{"compound": "the reaction HCOOH* → CHOH* + O* on Ir(111) precovered with 1.9 (EtCp) per nm²", "system": "1.61 nm² cell", "method": "r2SCAN+rVV10//rev-vdW-DF2", "remark": "the same calculation in rev-vdW-DF2 missed its lab check on clean surfaces' barriers; any barrier to entering the layer is left out", "apparent activation energy relative to the gas-phase reactant [eV]": -0.04}
{"compound": "reaction Rh(acac)(cod)* → Rh(cyclo[CH2CH2CHCHCH2CHCHCH])(acac)* + H* on Rh(111) precovered with 5.7 CO per nm²", "system": "1.57 nm² cell, acac: acetylacetonate, cod: 1,5-cyclooctadiene", "method": "r2SCAN+rVV10//rev-vdW-DF2", "remark": "the same calculation in rev-vdW-DF2 missed its lab check on clean surfaces' barriers; any barrier to entering the layer is left out; the slab's lower magnetic state isn't used", "apparent activation energy relative to the gas-phase reactant [eV]": -3.05}
{"compound": "the reaction SiCl4* → SiCl3* + Cl* on Ni-terminated δ-Ni2Si(100) (axes b < a < c) precovered with 3.8 SiCl per nm²", "system": "1.05 nm² cell", "method": "optB88-vdW//rev-vdW-DF2", "remark": "the same calculation in rev-vdW-DF2 missed its lab check on clean surfaces' barriers; any barrier to entering the layer is left out; the saddle is mainly another motion than the bond's breaking", "apparent activation energy relative to the gas-phase reactant [eV]": -0.54}
{"compound": "splitting of Al(CH3)2Cl* into Al(CH3)Cl* and CH3* on the aluminum-terminated (001) face of theta-CuAl2 after preadsorption of 8.2 chlorine atoms per square nanometer", "system": "supercell area of 1.46 nm²", "method": "RPBE//rev-vdW-DF2", "remark": "the surface itself rearranges; the layer rearranges into a higher form than its reference, and a lower one may exist; only an estimate, as no saddle converged", "apparent activation energy relative to the gas-phase reactant [eV]": 3.53}
{"compound": "dissociation of adsorbed HCOOH into adsorbed CHOH and O on O-precovered Ru(0001) (5.9 O atoms per nm²)", "system": "supercell area of 1.02 nm²", "method": "RPBE//rev-vdW-DF2", "remark": "the barrier may be too high, as the path starts above the reactants' lowest state; any barrier to entering the layer is left out", "apparent activation energy relative to the gas-phase reactant [eV]": 1.24}
{"compound": "MoO2Br2* → MoOBr2* + O* over Si-terminated tetragonal MoSi2(112) in the presence of 6.5 CH3 per nm²", "system": "supercell area of 1.24 nm²", "method": "RPBE//rev-vdW-DF2", "remark": "the layer has a lower arrangement that the search missed; the saddle has no imaginary mode on a rigid slab; the surface itself rearranges; the layer rearranges into a higher form than its reference, and a lower one may exist; may include a further rebuilding of the surface", "apparent activation energy relative to the gas-phase reactant [eV]": 1.66, "change in transition-state energy from the clean surface, with both energies relative to the gas [eV]": 2.70}
{"compound": "reaction MoCp(CO)2(NO)* → Mo(CO)2(NO)* + (Cp)* on Mo(110) precovered with 6.8 O per nm²", "system": "supercell area of 1.75 nm²", "method": "optB88-vdW//rev-vdW-DF2", "remark": "the same calculation in rev-vdW-DF2 missed its lab check on clean surfaces' barriers; DFT didn't follow the whole path; the saddle is mainly another motion than the bond's breaking", "apparent activation energy relative to the gas-phase reactant [eV]": -1.72}
{"compound": "elementary step CoH(PF3)4* → CoH(PF3)3* + PF3* over the Si termination of CoSi2(111) in the presence of preadsorbed iodine (4.7 atoms/nm²)", "system": "supercell area of 1.49 nm²", "method": "RPBE//rev-vdW-DF2", "remark": "only an estimate, as no saddle converged", "apparent activation energy relative to the gas-phase reactant [eV]": 2.18, "change in transition-state energy from the clean surface, with both energies relative to the gas [eV]": 0.10}
{"compound": "reaction Ti(N(CH3)2)2Cl2* → Ti(N(CH3)2)2Cl* + Cl* on Si-terminated C54-TiSi2(111) precovered with 13.9 H per nm²", "system": "supercell area of 1.36 nm²", "method": "optB88-vdW//rev-vdW-DF2", "remark": "the same calculation in rev-vdW-DF2 missed its lab check on clean surfaces' barriers; the surface itself rearranges; may include a further rebuilding of the surface; any barrier to entering the layer is left out", "apparent activation energy relative to the gas-phase reactant [eV]": 0.11}